DFT results

ordered Hf$_{0.5}$Zr$_{0.5}$O$_{2}$ (Pc, no. 7), defect pair of La on the Zr site and Ti on the Hf site, modeled as an ordered alloy / PBE0 (remark: the host may rearrange around La_Zr–Ti_Hf(+1)) / E(+/0) - E$_{VBM}$: 0.99 eV